DFT results

According to PBEsol, 4H-carborundum (P6_3mc) (input structure: variant 2 in space group P63mc) has a relative total energy (R3m phase taken as zero) of -0.37 meV atom⁻¹.